Calculated properties

When brittle cleavage parallel to the (110) crystallographic plane of PbSe (No. 225) (cleaved with a step, in-plane cell dimensions 6.18 × 8.74 Å) is calculated with r²SCAN+rVV10 on r²SCAN geometries (remark: not checked against measurements), the relaxed W$_{sep}$ (two-surface total, lowest-energy r2SCAN geometry found) is 0.948 J m-2. We ran r²SCAN+rVV10 on the reaction Zr-O + H2 → Zr-H + H-O of one molecule with one Zr-O bond in amorphous Zr2Al2O7 (at one 2 Å bond picked for a low product, with the attacked Zr bonded to 6 O, and the leaving O to 3 Zr at angles of 103° and 126° to the bond, with the molecule beside it, before it reacts) (remark: a learned potential made the glass; other bonds change too) and found that its d(Zr–O) between the attacked and leaving atoms is 2.01 Å, its d(Zr–H) between the attacked atom and the attacking atom from the molecule is 2.92 Å, its distance between the molecule's attacking and transferred hydrogen atoms is 0.76 Å and its distance of the transferred hydrogen atom from the leaving oxygen atom is 2.38 Å. We ran binary-encounter-Bethe (BEB) theory on Hartree-Fock orbitals with an ωB97M-V threshold on gaseous ZnEt(vinyl) (name: ethyl(vinyl)zinc) (remark: this method missed its lab check) and found that its maximum total electron-impact ionization cross section is 13.4 Å². When an O atom (bonded to 2 In and 2 Zn; 2.91 Å from the defect) at an O vacancy holding one H (charge -1; as H on metal; the missing O was bonded to 3 In and 1 Zn; nearest metals Zn at 1.8 Å, In at 1.9 Å, Zn at 2.0 Å, In at 2.8 Å and In at 3.7 Å) in a-In-Zn-O (cation ratio In:Zn = 1:3) is calculated with r2SCAN meta-GGA (remark: such values missed their lab check; a learned potential made the glass; it may ionize in a larger cell; metals trap two of the electrons, and in HSE06 such forms are almost never as stable as charge +1; includes a lasting rearrangement of the glass; the sign means little, as η is near 1), the ¹⁷O C_Q is 2.47 MHz and the asymmetry parameter η of the electric field gradient tensor is 0.90. When a Ga atom (bonded to 4 O; 2.54 Å from the defect) at interstitial H (charge +1; as a hydroxyl; nearest metals Ga at 2.5 Å, In at 2.6 Å, Ga at 2.7 Å, In at 2.9 Å and Ga at 2.9 Å) in amorphous 2:3:1 indium-gallium-zinc oxide is calculated with HSE06 on r²SCAN geometries (remark: such values missed their lab check; a learned potential made the glass), the ⁷¹Ga QCC (C_Q) is 17.3 MHz. When NH$_2$ on clean amorphous HfO$_2$ (non-dissociative adsorption, θ = 0.84 nm⁻²) is calculated with r²SCAN+rVV10 (remark: one small patch, and a learned potential made the glass), the shortest adsorbate–surface N–Hf distance is 2.24 Å and the largest Δd(N-H) on adsorption is -0.012 Å. When Si on N's site next to Ti on Si's site in β-Si3N4 (P63/m) (charge +3, spin 1, on the N site with 3 Si at a mean 1.74 Å, about Cs symmetry, nucleus: Si with 4 N at 1.72 to 1.78 Å, 3.99 Å from the atom with the most spin, mean of 2 alike) is calculated with r²SCAN on HSE06 geometries (remark: the isotropic part lacks core polarization), the A$_{iso}$(²⁹Si) is -5.82 MHz and the b(²⁹Si) (A∥ = a + 2b) is -0.50 MHz. We ran r2SCAN meta-GGA on the (001) surface plane of TaP (No. 109) (NbAs-type, 17.1 Å thick slab, relaxed (1×1) surface cell, cleaved between atomic layers 1.90 Å apart, one face Ta-terminated and the other P-terminated) (remark: r2SCAN probably overstates the clean faces' magnetism; the clean faces are a reconstruction, which may need heat to form) and found that its work function Φ (on the side cut with Ta outermost) is 4.4 eV and its work function Φ (on the side cut with P outermost) is 5.6 eV. We ran r²SCAN-D4//ωB97X-D3(BJ) on the product complex of the gas-phase protolysis Ta((CH3)3CN)(N(CH3)2)3 + (CH3)2NNH2 → Ta(CH3N(CH3)NH)((CH3)3CN)(N(CH3)2)2 + HN(CH3)2 (singlet) (remark: not checked against measurements) and found that its enthalpy at 298 K with respect to the infinitely separated reactants is -67.9 kJ/mol. We ran PW6B95-D3(BJ)//ωB97X-D3(BJ) on the gas-phase ligand exchange Pt(acac)2 + SiH(CH3)3 → PtH(acac) + Si(CH3)3(OC(CH3)(CHC(CH3)(O))) (acac: acetylacetonate) (remark: not checked against measurements) and found that its 298 K reaction enthalpy is 109.7 kJ/mol. When BaTiO$_3$ perovskite (2 Gd_Ba + 1 Ba vacancy per 8 f.u.) (zero-stress geometry in P4mm, lowest-energy atomic arrangement found, axes chosen so that a$_{pc}$ ≤ b$_{pc}$ ≤ c$_{pc}$) is calculated with DFT-LDA (remark: the same calculation in PBEsol on the r2SCAN+rVV10 structure missed its lab check; functionals give different forms of the perovskite cell), the optical dielectric constant along the a axis is 6.18, the high-frequency dielectric constant along b is 6.18 and the optical permittivity ε$_∞$ along c is 5.33. We ran LAK on r²SCAN geometries on an In atom (bonded to 6 O; 2.83 Å from the defect) at interstitial H (charge -1; as a hydroxyl; nearest metals Zn at 2.6 Å, In at 2.7 Å, Ga at 2.8 Å, Zn at 2.8 Å and In at 2.8 Å) in amorphous 5:1:6 indium-gallium-zinc oxide (remark: such values missed their lab check, which had only other elements; a learned potential made the glass; it may ionize in a larger cell; metals trap two of the electrons, and in HSE06 such forms are almost never as stable as charge +1) and found that its ¹¹⁵In quadrupole coupling C_Q (eQV_zz/h) is 203 MHz. We ran HSE06 on r²SCAN geometries on an In atom (bonded to 5 O; 2.40 Å from the defect) at interstitial H (charge -1; as a hydroxyl; nearest metals In at 2.4 Å, In at 2.6 Å, Zn at 2.6 Å, Zn at 2.8 Å and Ga at 2.9 Å) in amorphous InGaZnO4 (cooled at 270 K/ps) (remark: such values missed their lab check, which had only other elements; a learned potential made the glass; it may ionize in a larger cell; metals trap two of the electrons, and in HSE06 such forms are almost never as stable as charge +1; includes a lasting rearrangement of the glass) and found that its ¹¹⁵In quadrupole coupling C_Q (eQV_zz/h) is -201 MHz. We ran PBEsol on HSE06 geometries on a P–P defect pair (PIn–PIn) in InP (charge -1, spin 1/2, about C1 symmetry, nucleus: In with 4 P at 2.56 to 2.57 Å, 4.45 Å from the atom with the most spin) (remark: this charge is never the stable one) and found that its net spin within the atom's Voronoi cell is 0.029 electrons. When an In atom (bonded to 4 O and 1 H; to 5 O without the defect; 2.20 Å from the defect) at an O vacancy holding one H (charge +1; as H on metal; the missing O was bonded to 3 In; nearest metals In at 2.1 Å, In at 2.3 Å, In at 2.4 Å, Zn at 3.1 Å and In at 3.8 Å) in a-In-Zn-O (cation ratio In:Zn = 5:1) is calculated with HSE06 on r²SCAN geometries (remark: such values missed their lab check, which had only other elements; a learned potential made the glass; the sign means little, as η is near 1), the ¹¹⁵In quadrupole coupling C_Q (eQV_zz/h) is 282 MHz. We ran r2SCAN meta-GGA on Au incorporated on the Hf sublattice (AuHf) in ordered Hf$_{0.5}$Zr$_{0.5}$O$_2$ (No. 7) (net spin moment: 0 μB for charge -1, 1 μB for charge -2) (remark: such values missed their lab check) and found that its emission linewidth at 0 K for electron capture by the -1 charge state is 0.60 eV. We ran scalar-relativistic CCSD(T) on a pair of neutral Re and Tl atoms in vacuum (state: lowest found, energy reference: free atoms) (remark: not checked against measurements) and found that its interaction energy at a separation of 0.45 Å is 7976.0 eV, its interaction energy at a separation of 1 Å is 348.4 eV and its interaction energy at a separation of 1.1 Å is 222.8 eV. When the reaction MoH2Cp2* + H* → MoH2(Cp)* + CpH* on Mo(321) precovered with 10.8 H per nm² (1.67 nm² cell) is calculated with r²SCAN+rVV10//rev-vdW-DF2 (remark: the same calculation in rev-vdW-DF2 missed its lab check on clean surfaces' barriers; a lower path, on which other bonds change too, may exist; only an estimate, as no saddle converged; the clean surface's cell may differ in width; the clean surface's value is doubtful), the E$_{TS}$(covered) − E$_{TS}$(clean), both relative to the gas phase is 2.40 eV. We ran PBEsol at r²SCAN's lattice on Al on Mg's site next to interstitial H in MgO (Fm-3m) (charge 0, Cs symmetry, local vibrational mode: the 2nd highest of 4) and found that its harmonic frequency calculated in the 78-atom host supercell with one k-point is 1678 1/cm. When the band of the antisymmetric C-H stretch of CH3 bonded to N (mixed with the symmetric C-H stretch of CH3 bonded to N; the 3rd highest in wavenumber of 3 such; one mode per cell) at the reacting site after the step Hf(NMe2)4 → Hf(NMe2)3* + NMe2* on bare GaN(10-10) (1.0 nm² cell) is calculated with r²SCAN+rVV10 (remark: the product may have lower forms), the average interatomic distance in the bonds that stretch is 1.103 Å, the interatomic force constant along the bond axis, from the Cartesian Hessian is 26.7 eV/Å² and the contribution of the assigned motion to the band is 55 %. When the surface reaction *HCl → *Cl + *H on the Ir(111) surface already carrying 7.8 chlorine atoms per nm² (supercell area of 1.03 nm²) is calculated with rev-vdW-DF2 (remark: this method missed its lab check on clean surfaces' barriers; the search may have missed a lower arrangement of the layer; it binds differently on the clean surface), the E$_{TS}$(covered) − E$_{TS}$(clean), both relative to the gas phase is 0.68 eV. When Al(C$_2$H$_5$)$_2$F dissociation into Al(C$_2$H$_5$)$_2$ and F on Ni$_2$Al$_3$(10$\bar{1}$1) is calculated with non-spin-polarized r²SCAN+rVV10//rev-vdW-DF2 in VASP (remark: the same calculation in rev-vdW-DF2 missed its lab check; these minima needn't be the lowest), the forward barrier height from the neighbouring reactant-side minimum to the transition state is 0.387 eV and the E$_{TS}$ − E(local minimum just after the TS) is 0.564 eV. When α-phase Ga$_2$O$_3$ (space group R-3c) with 6.25% of the Ga atoms replaced by Si (2.6×10²¹ cm⁻³) (periodic dopants in charge state q = 0, undoped lattice parameters from r2SCAN, w/o SOC) is calculated with LAK on r²SCAN geometries (remark: the same calculation in HSE06 missed its lab check), the E$_F$ − E$_V$ is 5.452 eV, the optical (conductivity) effective mass of electrons is 0.547 m_e and the unscreened plasma energy ħω_p is 2.56 eV. We ran DFT (PBEsol) on anatase-phase TiO$_2$ in which 1 Bi and 1 Ta replace Ti atoms in a cell of 16 formula units (lowest-energy config. found, stress = 0, SG P1, ideal anatase axes, a ≤ b, single domain, const. strain, T = 0 K) (remark: the same calculation in r2SCAN+rVV10 missed its lab check; the cell is polar, so this may be a frozen ferroelectric's response) and found that its large-signal ε$_r$ (E ∥ b, ±1 MV/cm) is 63.1, its induced polarisation along the b axis at 1 MV/cm, in the stiffer sense is 5.19 μC/cm², its stored energy density U under an electric field of 1 MV/cm in the less polarizable sense along b is 2.57 J/cm³, its induced polarization ΔP at E = 1 MV/cm in the more polarizable sense of b is 5.81 μC/cm² and its energy storage density at 1 MV/cm along b, in the softer direction is 3.07 J/cm³.